Calculated properties

- Fe4IrPd3 (P4/mmm): HISS density of states within about 0.2 eV of the Fermi level 0.267 states/eV per atom, spin polarisation near the Fermi level -27.65 %, largest spin moment on one atom 3.630 μB
- BiAs3Se6 (P21/m), -1.5% biaxial strain in the (001) plane: GW (G0W0 from r2SCAN) calculated band gap 0.96 eV
- Ge5Si8C (R3m): SevenNet-0 (machine-learned potential) elastic constant C44 36.03 GPa, Poisson's ratio (Hill average) 0.310, Vickers hardness (empirical estimate) 4.987 GPa, longitudinal speed of sound in a polycrystal 5.803 km/s, transverse speed of sound in a polycrystal 3.044 km/s, elastic Debye temperature 373.7 K
- C5H4N2O2 (P21/m), -3% uniaxial strain along [010], other dimensions held: rVV10 energy relative to the unstrained cell 0.743 meV/atom, uniaxial stress, positive in tension -0.873 GPa
- La3In3ZrTe8 (R-3m): DFT-r2SCAN (remark: doubtful: the gap is so narrow that the bands may be crossed or inverted) calculated band gap 0.07 eV
- W2MoS4Te2 (Cm), -1% uniaxial strain along [010]: rev-vdW-DF2 hole mass (harmonic mean over directions) 0.935 m_e, energy relative to the unstrained cell 1.241 meV/atom, uniaxial stress, positive in tension -1.884 GPa
- Mg3HfIr8 (P3m1): MACE-MPA-0 (machine-learned potential) elastic constant C44 27.72 GPa, Poisson's ratio (Hill average) 0.394, longitudinal speed of sound in a polycrystal 4.280 km/s, transverse speed of sound in a polycrystal 1.791 km/s, elastic Debye temperature 237.5 K
- WAlO4 (I41/a): DFT-r2SCAN calculated band gap 0.00 eV
- Ti2MnIr2PdAl2 (P-4m2), +0.8% biaxial strain in the (001) plane: DFT-r2SCAN lattice constant a 4.282 Å, lattice constant c 6.104 Å, density 10.32 g/cm³, mean distance to the nearest neighbour 2.605 Å, shortest distance from Al to its first shell of neighbours 2.611 Å, longest distance from Al to its first shell of neighbours 3.169 Å
- Ru2FeAl (Fm-3m), -1.6% biaxial strain in the (110) plane: DFT (LDA) (remark: not the ground state) orbital moment of the most magnetic element 0.077 μB, energy relative to the unstrained cell 10.43 meV/atom, mean in-plane stress, positive in tension -8.658 GPa
- NaAuCl4 (P21/c): DFT-PBEsol calculated smallest direct gap 1.373 eV
- Ni2MnFe (Pmmm): mBEEF net moment 1.90 μB per atom
- Hg3SeTe2 (I-4m2): B3LYP calculated smallest direct gap 0.261 eV
- hcp scandium: DFT-HSE06 density of states within about 0.2 eV of the Fermi level 1.589 states/eV per atom, mean Fermi velocity 2.917 10⁵ m/s
- CaAuF5 (P-1): DFT-HSE06 calculated band gap 4.80 eV
- R-niobium(V) oxide, -0.75% biaxial strain in the (100) plane: DFT-HSE06 longest distance from O to its first shell of neighbours 2.198 Å
- alpha-NiMoO4 (C2/m): BLYP net moment 0.33 μB per atom
- MgHg2Be2Se5 (I-4m2): DFT-PBEsol energy of formation -0.57 eV per atom
- MnFe3B4 (C2/m): DFT-r2SCAN density 6.749 g/cm³, mean distance to the nearest neighbour 1.967 Å, lattice constant a 5.859 Å, lattice constant b 5.862 Å, lattice constant c 8.156 Å, β of the conventional cell 111.0 °
- TaAg (P4/nmm): PET-OMat-S (machine-learned potential) energy of formation 0.27 eV per atom
- Ti3VCrN5 (R3m), +2% biaxial strain in the (0001) plane: WC density of states within about 0.2 eV of the Fermi level 0.498 states/eV per atom, spin polarisation near the Fermi level -1.54 %, largest spin moment on one atom 2.051 μB
- Ag6AsPO8 (R3), -4.5% biaxial strain in the (10-10) plane, other dimensions held: DFT-HSE06 calculated band gap 1.52 eV
- MnN2Se2 (P-3m1): TASK net moment 0.60 μB per atom
- FrK2NbO4 (I-42m): DFT-PBEsol bulk modulus 32 GPa
- Ti4PbSb (P-6m2): mBEEF energy of formation -0.30 eV per atom
- SnBrI (Pnma), +1.5% biaxial strain in the (001) plane: GW (G0W0 from HSE06) calculated smallest direct gap 3.667 eV
- C10H4Cl2N2S (P-1): HSE06+D3 longest distance from H to its first shell of neighbours 1.083 Å
- MnTe (P42/mnm): DFT-r2SCAN (remark: not the ground state) largest spin moment on one atom 4.482 μB [measured: MnTe (NiAs type, P63/mmc): ordered moment 5 μB (for Mn)]
- ZnSnSSe (P63mc), +1% biaxial strain in the (0001) plane: GLLB-SC hole mass (harmonic mean over directions) 0.661 m_e
- Hf5AlC2 (P-6m2): PET-OMat-S (machine-learned potential) shear modulus (Hill average) 77.74 GPa, Young's modulus (Hill average) 193.5 GPa, elastic constant C11 249.9 GPa, elastic constant C12 71.35 GPa, elastic constant C13 64.60 GPa, elastic constant C33 235.8 GPa
- cubic YOH (F-43m): DFT-HSE06 calculated smallest direct gap 5.517 eV, hole mass (harmonic mean over directions) 1.556 m_e
- Pd4CdAg2 (Immm): SevenNet-0 (machine-learned potential) lowest optical phonon at the zone centre (negative if imaginary) 44.31 cm⁻¹